Computed values

## the gas-phase reaction NH2I → NHI + H
ωB97M(2)//PBE0-D3(BJ) results
remark: not checked against measurements
bond dissociation enthalpy at 298 K: 399.1 kJ/mol

## gas-phase reaction Mo(iBu)Cl5 → MoCl5 + iBu
CCSD(T)//PBE0-D3(BJ) results
bond dissociation enthalpy at 298 K: 84.9 kJ/mol

## gas-phase reaction Cd(NEt2)2 → Cd(NEt2) + NEt2
ωB97M(2)//PBE0-D3(BJ) results
remark: not checked against measurements
bond dissociation enthalpy at 298 K: 242.8 kJ/mol

## gas-phase reaction SnH2(py) → SnH2 + pyridine, py: pyridine
PBE0-D3(BJ) results
remark: not checked against measurements
bond dissociation enthalpy at 298 K: 95.5 kJ/mol
reaction entropy at 298 K and 1 bar: 132 J/(mol K)

## gas-phase reaction Al(hfac)3 → Al(hfac)2 + hfac, hfac: hexafluoroacetylacetonato
PBE0-D3(BJ) results
remark: not checked against measurements
bond dissociation enthalpy at 298 K: 402.8 kJ/mol
reaction entropy at 298 K and 1 bar: 227 J/(mol K)

## gas-phase reaction Co(MeCp)(CO)2 → Co(CO)2 + MeCp
ωB97M(2)//PBE0-D3(BJ) results
remark: not checked against measurements; far from the other functionals
bond dissociation enthalpy at 298 K: 474.3 kJ/mol

## gas-phase reaction BMe2(OiPr) → BMe2 + OiPr
ωB97M(2)//PBE0-D3(BJ) results
remark: not checked against measurements
bond dissociation enthalpy at 298 K: 581.4 kJ/mol

## gas-phase reaction Zr(NCO)(NMe2)3 → Zr(NMe2)3 + NCO
ωB97M(2)//PBE0-D3(BJ) results
remark: not checked against measurements
bond dissociation enthalpy at 298 K: 532.6 kJ/mol

## gas-phase reaction Hf(SiMe3)(OMe)3 → Hf(OMe)3 + SiMe3
ωB97M(2)//PBE0-D3(BJ) results
remark: not checked against measurements
bond dissociation enthalpy at 298 K: 266.5 kJ/mol

## gas-phase reaction AlCl3(NMe3) → AlCl3 + NMe3
PBE0-D3(BJ) results
remark: this method missed its lab check
bond dissociation enthalpy at 298 K: 181.2 kJ/mol
reaction entropy at 298 K and 1 bar: 174 J/(mol K)

## gas-phase reaction TaOCl3 → TaOCl2 + Cl
ωB97M(2)//PBE0-D3(BJ) results
bond dissociation enthalpy at 298 K: 470.1 kJ/mol

## the gas-phase reaction AlH2(SiH3) → AlH2 + SiH3
r²SCAN-D4//PBE0-D3(BJ) results
remark: not checked against measurements
bond dissociation enthalpy at 298 K: 270.0 kJ/mol

## gas-phase reaction ZnMe2(NMe3) → ZnMe2 + NMe3
ωB97M(2)//PBE0-D3(BJ) results
remark: not checked against measurements
bond dissociation enthalpy at 298 K: 41.5 kJ/mol

## gas-phase reaction BH2(NH2) → BH(NH2) + H
CCSD(T)//PBE0-D3(BJ) results
remark: not checked against measurements
bond dissociation enthalpy at 298 K: 443.3 kJ/mol

## gas-phase reaction InH2(OMe) → InH(OMe) + H
ωB97M-V//PBE0-D3(BJ) results
remark: not checked against measurements
bond dissociation enthalpy at 298 K: 296.2 kJ/mol
Gibbs energy of reaction at 298 K and 1 bar: 258 kJ/mol
Gibbs energy of reaction at 500 K and 1 bar: 232 kJ/mol
Gibbs energy of reaction at 700 K and 1 bar: 206 kJ/mol

## gas-phase reaction Rh(allyl)(cod) → Rh(cod) + allyl, cod: 1,5-cyclooctadiene
PBE0-D3(BJ) results
remark: not checked against measurements
bond dissociation enthalpy at 298 K: 301.7 kJ/mol
reaction entropy at 298 K and 1 bar: 194 J/(mol K)

## gas-phase reaction Zr(NMe2)2 → Zr(NMe2) + NMe2
r²SCAN-D4//PBE0-D3(BJ) results
remark: not checked against measurements; a ground state's spin is unsure
bond dissociation enthalpy at 298 K: 372.9 kJ/mol

## gas-phase reaction SiF3(OSiH3) → SiF3 + OSiH3
PBE0-D3(BJ) results
remark: not checked against measurements
bond dissociation enthalpy at 298 K: 571.6 kJ/mol
reaction entropy at 298 K and 1 bar: 154 J/(mol K)

## gas-phase reaction HfCl4(OH2) → HfCl4 + H2O
CCSD(T)//PBE0-D3(BJ) results
remark: not checked against measurements
bond dissociation enthalpy at 298 K: 61.2 kJ/mol

## gas-phase reaction Zr(NEtMe)(OMe)3 → Zr(OMe)3 + NEtMe
ωB97M-V//PBE0-D3(BJ) results
remark: not checked against measurements
bond dissociation enthalpy at 298 K: 353.8 kJ/mol
Gibbs energy of reaction at 298 K and 1 bar: 293 kJ/mol
Gibbs energy of reaction at 500 K and 1 bar: 250 kJ/mol
Gibbs energy of reaction at 700 K and 1 bar: 207 kJ/mol

## gas-phase reaction Al(GeH3)Cl2 → AlCl2 + GeH3
r²SCAN-D4//PBE0-D3(BJ) results
remark: not checked against measurements
bond dissociation enthalpy at 298 K: 269.3 kJ/mol

## gas-phase reaction TaCl(NMe2)4 → Ta(NMe2)4 + Cl
ωB97M(2)//PBE0-D3(BJ) results
bond dissociation enthalpy at 298 K: 426.2 kJ/mol

## gas-phase reaction SeMe(NHMe) → SeMe + NHMe
ωB97M-V//PBE0-D3(BJ) results
remark: not checked against measurements
bond dissociation enthalpy at 298 K: 215.8 kJ/mol
Gibbs energy of reaction at 298 K and 1 bar: 167 kJ/mol
Gibbs energy of reaction at 500 K and 1 bar: 134 kJ/mol
Gibbs energy of reaction at 700 K and 1 bar: 102 kJ/mol

## gas-phase reaction Ga(NMe2)2(OiPr) → Ga(NMe2)2 + OiPr
ωB97M-V//PBE0-D3(BJ) results
remark: not checked against measurements
bond dissociation enthalpy at 298 K: 380.8 kJ/mol
Gibbs energy of reaction at 298 K and 1 bar: 325 kJ/mol
Gibbs energy of reaction at 500 K and 1 bar: 284 kJ/mol
Gibbs energy of reaction at 700 K and 1 bar: 243 kJ/mol